First-principles data

platinum incorporated at one lattice site of the aluminum plane that terminates the (001) surface of theta-phase CuAl$_2$, Pt relaxes off the site by rev-vdW-DF2 → height h of Pt above the top atoms of the bare surface -0.43 angstrom, off-site displacement of Pt 0.87 angstrom, distance from the platinum atom to its nearest aluminum neighbor 2.46 angstrom, distance from the platinum atom to its nearest copper neighbor 2.68 angstrom, atoms-in-molecules (AIM) charge of platinum -2.34 e, Δr$_{max}$ (host atoms) 0.55 angstrom
single Pt-for-Si substitution 0.5 Å deep in the Si/Ti-terminated C54-TiSi$_2$(131) slab, axes a < b < c by rev-vdW-DF2 → height h of Pt above the top atoms of the bare surface -0.09 angstrom, off-site displacement of Pt 0.47 angstrom, distance from the platinum atom to its nearest silicon neighbor 2.41 angstrom, distance from the platinum atom to its nearest titanium neighbor 2.62 angstrom, atoms-in-molecules (AIM) charge of platinum -1.15 e, Δr$_{max}$ (host atoms) 0.20 angstrom